PBE0 run on Rb₂O (P6₃/mmc) (remark: doubtful: it includes the strain energy of another functional's geometry) finished: total energy with respect to the Fm3̄m structure = 24.87 meV atom⁻¹